Relaxed structures from a DFT study of the reaction SiH3CH3* → SiH2CH3* + H* on Si-terminated tetragonal WSi2(112) precovered with 4.8 CH3 per nm²

They can include metastable forms and reference structures, such as a clean host or a free molecule. Learned potentials proposed many of the starting structures, and made any amorphous part.

A slab (C6H18Si60W24), relaxed in rev-vdW-DF2 with the first 48 atoms held:
108
Lattice="12.8777 0 0 -3.2607 9.6582 0 0 0 25" pbc="T T F"
Si 3.079 3.092 6
Si 9.518 3.092 6
Si -0.154 6.311 6
Si 6.285 6.311 6
Si 3.051 9.531 6
Si 9.49 9.531 6
Si 5.51 2.3 6.67
Si 11.949 2.3 6.67
Si 2.276 5.519 6.67
Si 8.715 5.519 6.67
Si -0.957 8.739 6.67
Si 5.482 8.739 6.67
W 1.479 1.485 7.322
W 7.918 1.485 7.322
W 4.685 4.705 7.322
W 11.124 4.705 7.322
W 1.451 7.924 7.322
W 7.89 7.924 7.322
Si 3.887 0.671 7.973
Si 10.326 0.671 7.973
Si 0.654 3.89 7.973
Si 7.093 3.89 7.973
Si 3.86 7.109 7.973
Si 10.299 7.109 7.973
Si 3.085 3.098 8.643
Si 9.524 3.098 8.643
Si -0.148 6.317 8.643
Si 6.29 6.317 8.643
Si 3.057 9.537 8.643
Si 9.496 9.537 8.643
W 5.493 2.283 9.294
W 11.932 2.283 9.294
W 2.26 5.503 9.294
W 8.699 5.503 9.294
W -0.973 8.722 9.294
W 5.465 8.722 9.294
Si 1.462 1.468 9.946
Si 7.901 1.468 9.946
Si 4.668 4.688 9.946
Si 11.107 4.688 9.946
Si 1.435 7.907 9.946
Si 7.874 7.907 9.946
Si 3.893 0.676 10.616
Si 10.332 0.676 10.616
Si 0.66 3.896 10.616
Si 7.099 3.896 10.616
Si 3.866 7.115 10.616
Si 10.304 7.115 10.616
W 6.28 6.31 11.232
W 3.086 3.103 11.267
W 9.52 3.099 11.258
W -0.153 6.32 11.26
W 3.06 9.541 11.253
W 9.495 9.53 11.263
Si 5.499 2.313 11.899
Si 11.945 2.313 11.887
Si 2.287 5.517 11.899
Si 8.722 5.48 11.872
Si -0.96 8.738 11.886
Si 5.477 8.708 11.906
Si 4.709 4.73 12.74
Si 7.848 7.967 12.656
Si 1.446 1.464 12.83
Si 7.893 1.459 12.779
Si 11.084 4.676 12.828
Si 1.428 7.897 12.783
W 3.904 0.682 13.131
W 10.343 0.694 13.135
W 0.673 3.912 13.132
W 7.106 3.904 13.169
W 3.89 7.135 13.159
W 10.32 7.148 13.167
Si 3.012 9.492 13.847
Si 3.053 3.077 13.862
Si 9.451 3.052 13.893
Si -0.196 6.286 13.857
Si 9.436 9.521 13.875
Si 8.348 5.968 14.209
Si 5.593 2.251 14.526
Si 11.933 2.406 14.503
Si 2.219 5.661 14.53
Si 5.927 6.075 14.49
Si 5.51 8.806 14.505
Si -0.957 8.857 14.513
C 5.71 5.635 16.338
C 5.563 2.097 16.433
C 11.941 2.405 16.406
H 5.048 4.762 16.417
C 2.068 5.645 16.431
C -0.978 8.841 16.415
C 5.433 9.075 16.394
H 8.587 0.501 16.564
H 5.453 1.04 16.715
H 1.183 5.075 16.748
H 2.097 0.205 16.783
H 11.222 1.683 16.819
H 0.074 2.157 16.767
H 11.687 3.414 16.767
H 6.677 5.364 16.789
H 1.978 6.682 16.793
H -1.747 8.163 16.811
H 0.011 8.524 16.785
H 6.491 2.495 16.871
H 4.712 2.65 16.858
H 2.961 5.203 16.896
H 5.265 6.457 16.913
H 4.59 8.554 16.871
H 6.375 8.751 16.865
